* NiRhTeO6 (space group P42nm, #102): r2SCAN+U mean onsite force constant of the nickel atoms 236 N/m, mean onsite force constant of the rhodium atoms 567 N/m, mean onsite force constant of the tellurium atoms 531 N/m, mean onsite force constant of the oxygen atoms 236 N/m
* SrZr(BO3)2 (space group R-3, #148): DFT-r2SCAN mean onsite force constant of the strontium atoms 95 N/m, mean onsite force constant of the zirconium atoms 372 N/m, mean onsite force constant of the boron atoms 616 N/m, mean onsite force constant of the oxygen atoms 320 N/m